LiF(100), ligand transfer F* + WCl6 → Cl* + WFCl5, which hands Cl to a top Li atom (originally bonded to 5 F), 1.18 nm² cell by r2SCAN+rVV10 => d(Cl–Li) of the new bond in the product 2.37 Å
monoclinic ZrO2 in P21/c, Cl on O's site next to Mg on Zr's site, charge -2, spin 1/2, on the O site with 3 Zr at a mean 2.09 Å, about C1 symmetry, nucleus: Zr with 6 O at 2.12 to 2.29 Å and 1 Cl at 2.48 Å, with the most spin by HSE06 => ∫(ρ↑ − ρ↓) dV over the atom's Voronoi cell 0.365 electrons, integrated s spin density inside the atomic PAW sphere 0.025 electrons, atomic d spin population ρd (PAW sphere) 0.270 electrons
4H-carborundum in P63mc, Ir substitutional on Si (Ir(Si)), 4H polytype, charge -2, spin 3/2, on the hexagonal site of Si, about C3v symmetry, nucleus: C with 4 Si at 1.87 to 1.90 Å, 4.8 Å from the atom with the most spin, mean of 3 alike by r2SCAN on HSE06 geometries (remark: in a test radical the isotropic part was over 25% off the all-electron value) => isotropic ¹³C hyperfine coupling constant 4.32 MHz, b(¹³C) (where A∥ = a + 2b) 0.40 MHz
O vacancy with added H near the interface of amorphous Al2O3 on monolayer WSe2, 1.7 Å from interface 1 on the amorphous Al2O3 side by HSE06+D3(BJ) (remark: one site in one model; a lower structure may be missing; not checked against measurements) => ΔEb (positive if bound) vs. a free H atom, EF = Ev of monolayer WSe2 3.37 eV
sphalerite zinc monoselenide, Se antisite on the Zn site (Se(Zn)), charge 0, atom: Zn with 4 Se at 2.37 to 2.49 Å, 4.7 Å from the defect by r2SCAN ΔSCF (remark: such values missed their lab check, which had only other elements) => Zn 2p XPS chemical shift relative to the defect-free host -0.26 eV, initial-state term of ΔEB(Zn 2p) (defective minus perfect crystal) -0.25 eV, screening contribution to the Zn 2p binding-energy shift with respect to the pristine crystal -0.01 eV
a-InGaZnO (In:Ga:Zn = 2:1:2), Ga atom (bonded to 4 O; 3.85 Å from the defect) at an O vacancy (charge +2; the missing O was bonded to 2 In, 1 Ga and 1 Zn; nearest metals Zn at 2.0 Å, Ga at 2.5 Å, In at 2.6 Å, In at 2.7 Å and Ga at 2.8 Å) by LAK on r2SCAN geometries (remark: such values missed their lab check; a learned potential made the glass) => gallium-71 quadrupolar coupling C_Q 18.9 MHz
aqueous cleavage of the Si-H bond of SiH(NH2)2-H (a cluster model of hydrogen-rich nitride or polysilazane) by F⁻, 1 M etchant, 3 more waters treated explicitly, associative channel by ωB97M-V/SMD//B3LYP-D4 (remark: this method missed its lab check) => Gibbs free energy of intermediate 3 (bond cleaved, new group on the central atom) relative to the separated reactants at 25 °C 29.2 kJ/mol, TS4 free energy referenced to the infinitely separated reactants (Si–N bond rupture and H transfer, 25 °C) 37.6 kJ/mol, ΔGPC relative to isolated reactants (T = 25 °C) -48.7 kJ/mol
zincblende gallium monophosphide, In hopping between interstitial positions, path: the lowest for long-range travel, charge +1 by HSE06 (remark: a rival form or path lies close; not checked against measurements) => lowest principal value of the migration dipole tensor, P_saddle − ⟨P_ground⟩ with the ground state averaged over its orientations (positive when it dilates the lattice) -4.8 eV, middle eigenvalue of ΔP = P_saddle − ⟨P_ground state⟩, with ⟨ ⟩ the average over orientations (positive for lattice expansion) -3.6 eV, ΔP_max, largest principal elastic dipole of the transition state after subtracting the orientation-averaged ground-state dipole (positive for dilatation of the crystal) 7.2 eV
interstitial O atom beneath the Mo3Si(110) surface with Si termination, weakest-bound O at 10.3 atoms/nm² (7/cell), most stable site at 2.15–4.3 Å depth, others still adsorbed by rev-vdW-DF2 => lowest of the three vibrational frequencies of O (host atoms fixed) 277 cm⁻¹, middle of the three vibrational frequencies of O (host atoms fixed) 571 cm⁻¹, highest of the three O normal-mode frequencies in a rigid host 642 cm⁻¹
reaction CH3* → CH2* + H* on Si-terminated CoSi2(111) precovered with 5.4 CH3 per nm², cell cross-section 1.12 nm^2 by optB88-vdW//rev-vdW-DF2 (remark: not checked against measurements; the surface itself rearranges; the layer rearranges into a lower form than its reference) => reaction energy for separately adsorbed reactants and products 0.43 eV
Te-substituted BAs (F-43m, As-site dopant fraction 3.12%, dopant concentration 1.1×10²¹ cm⁻³), periodic neutral impurities, r2SCAN lattice of the undoped host, spin-orbit coupling neglected by LAK on r2SCAN geometries (remark: not checked against measurements) => εF − εc for rigid undoped-host bands at matched electron concentration 0.292 eV, density of states at EF with the host bands unperturbed and EF shifted to give the same electron concentration 6.6e+21 per eV per cm³
[Ni(NH3)6]³⁺(aq), oct., spin mult. 2 by B3LYP-D4/C-PCM with no outer waters => largest harmonic wavenumber 3565 cm⁻¹